First-principles data

a film of manganese arsenide (10-11) [P63/mmc] on gallium selenide (0001) [P-6m2] was studied in r2SCAN+rVV10, where its shortest distance across equals 2.58 Å and its interface dipole equals -1.30 eV.